According to r2SCAN meta-GGA, Sc4Rh2PdAu [R-3m] has an imaginary dielectric function ε2 (interband only) at 0.5 eV of 49, an imaginary dielectric function ε2 (interband only) at 0.75 eV of 22, an imaginary dielectric function ε2 (interband only) at 1 eV of 13, an imaginary dielectric function ε2 (interband only) at 1.25 eV of 7.4, an imaginary dielectric function ε2 (interband only) at 1.5 eV of 6.8 and an imaginary dielectric function ε2 (interband only) at 2 eV of 7.4.
According to r2SCAN meta-GGA, TlSn2SbO8 [Cmmm] has a mh* (∥ b) of 0.54 m_e, a hole eff. mass (c direction) of 2.9 m_e and a hole effective mass along a of 10 m_e.
At the r2SCAN meta-GGA level, Mn2Rh9Zn [P4/mmm] shows a largest local spin moment inside an integration sphere of 3.68 μ_B.
Experiment gives Sc2Se3 (Fddd) a band gap of 2.13 eV. At the r2SCAN meta-GGA level, Sc2Se3 [R-3m] shows an electronic band gap at the r2SCAN level without SOC of 1.51 eV.
According to r2SCAN meta-GGA, KH3Cl4 [R-3c] has a K-site Vzz of -0.89 ×10²¹ V/m², an EFG asymmetry parameter η at the K site of 0.00, an absolute value of the nuclear quadrupole coupling constant of potassium of 1.29 MHz, a highest nuclear quadrupole resonance frequency of potassium of 0.646 MHz, a H-site Vzz of 1.59 ×10²¹ V/m² and an EFG asymmetry parameter η at the H site of 0.02.
At the r2SCAN meta-GGA level, Ca4Ni3(CN)2C [C2/m] shows an ωp of 1.67 eV, a Fermi velocity vF (rms) of 1.98 ×10⁵ m/s, a ρ·λ of 38.7 ×10⁻¹⁶ Ω m², a smallest intraband plasma frequency of 1.03 eV, a highest plasma frequency ωp in any direction of 2.41 eV and a ρλ product along the best axis of 20.2 ×10⁻¹⁶ Ω m².
At the r2SCAN+rVV10 level, C20H22Ag2F12O4S4 [P-1] shows an effective mass of holes at 9° to the bc-plane normal of 9.4 m_e and a mh* (20° from b*) of 24 m_e.
According to r2SCAN meta-GGA, Ni3Cu [P4/mmm] has a Fermi-level DOS projected onto Ni 3d orbitals (per eV per Ni atom) of 0.86 and a Fermi-level DOS projected onto Cu 3d orbitals (per eV per Cu atom) of 0.17.
According to HSE06 hybrid DFT, BaAsF [C2/m] has a computed band gap Eg of 0.00 eV.
According to r2SCAN meta-GGA, Ti2Ni9Pt [P4/mmm] has an elastic modulus c11 of 283 GPa, an elastic modulus c12 of 192 GPa, an elastic modulus c13 of 173 GPa, an elastic modulus c33 of 301 GPa, an elastic modulus c44 of 124 GPa and an elastic modulus c66 of 140 GPa.
According to r2SCAN meta-GGA, Co2TiSn [P63/mmc] has a real dielectric function ε1(633 nm) of 8.5 and an imaginary part of the dielectric function at 633 nm of 27.
At the r2SCAN meta-GGA level, NbRhPdCu [I-4m2] shows a R(450 nm) of 56 %, a R(550 nm) of 57 %, a R(633 nm) of 59 % and a R(650 nm) of 59 %.
According to HSE06 hybrid DFT, Ca(OH)F [Pmn21] has a computed band gap Eg of 6.94 eV.
At the r2SCAN meta-GGA level, Sc2HfRu3Ge3 [Amm2] shows an occupation n_4s per Ge atom of 1.3, an occupied Ge 4s band centre relative to EF of -9.55 eV, an occupation n_4p per Ge atom of 3.0 and an occupied Ge 4p band centre relative to EF of -3.50 eV.
At the r2SCAN meta-GGA level, Ti2Co3Ni3 [Pmmm] shows a log-log slope of magnetic moment versus volume of 1.62 and a bulk modulus −V(∂P/∂V) of 198 GPa.
According to r2SCAN+rVV10, Fr2Te2Se3 [C2/m] has an abs. cross section per particle volume (small sphere in water, 400–700 nm) of 18 μm²/μm³ and an abs. cross section per particle volume (small sphere in water, 700–1350 nm) of 3.6 μm²/μm³.
At the r2SCAN meta-GGA level, CaYAuIn [P4mm] shows a volume per atom of 25.5 Å^3/atom.
At the r2SCAN meta-GGA level, BaRhPt2Ga4 [R-3m] shows an E_form of -0.72 eV per atom.
At the r2SCAN+U level, MgMn2(PO4)2 [C2/c] shows an E above hull of 36 meV/atom and a ρ of 3.56 g/cm³.
At the r2SCAN+rVV10 level, La4GeSbTe2 [P2/m] shows an E_form of -1.62 eV per atom.
According to r2SCAN meta-GGA, MgPt3Ga3 [R-3] has an ωp of 3.41 eV, a Fermi velocity vF (rms) of 5.30 ×10⁵ m/s, a ρ·λ of 24.6 ×10⁻¹⁶ Ω m², a smallest intraband plasma frequency of 3.13 eV, a highest plasma frequency ωp in any direction of 3.54 eV and a ρλ product along the best axis of 23.1 ×10⁻¹⁶ Ω m².
According to r2SCAN meta-GGA, PaSbH2 [R-3m] has a Sb-site Vzz of -0.38 ×10²¹ V/m², an EFG asymmetry parameter η at the Sb site of 0.00, an absolute value of the nuclear quadrupole coupling constant of antimony of 5.00 MHz, a highest nuclear quadrupole resonance frequency of antimony of 1.50 MHz, a H-site Vzz of -0.57 ×10²¹ V/m² and an EFG asymmetry parameter η at the H site of 0.00.
At the r2SCAN meta-GGA level, Y3Co8 [Im-3m] shows an occupation n_4d per Y atom of 2.3, an occupied Y 4d band centre relative to EF of -2.50 eV, an occupation n_3d per Co atom of 7.7 and an occupied Co 3d band centre relative to EF of -2.75 eV.
At the r2SCAN meta-GGA level, Ca3Au7Sn4 [Imm2] shows a N(EF) of 0.36 per eV per atom.